DFT results

| Formula | Case | Theory | Remark | Arrhenius activation energy of the reaction from the adsorbed state at 250 °C [eV] | Base-10 logarithm of the unimolecular rate constant from the adsorbed state in s⁻¹ at 250 °C | log10(k_rev/s⁻¹) at 250 °C | log10 of the fraction of impinging molecules that react at 250 °C |
|---|---|---|---|---|---|---|---|
| amorphous InGaZnO4 film surface with an areal OH density of 6.9/nm² | reaction [C4H9S]* + Ru(tmm)(CO)3 → [C4H9S]Ru(tmm)(CO)2* + CO (Ru(tmm)(CO)3 = tricarbonyl(trimethylenemethane)ruthenium) at a full inhibitor layer of butanethiol (bound by BuSH + OH* → C4H9S* + H2O; 5.2 per nm²), 1.16 nm² cell, gas at 10 Pa | transition-state theory on HSE06-D3(BJ)//r²SCAN+rVV10 | not checked against measurements; a higher saddle may lie on the way; from a constrained structure, not a true saddle; one patch of a glass that a learned potential made; the slab has a lower form; with estimated vibrations | 3.17 | -17.7 | 11.4 | -31.2 |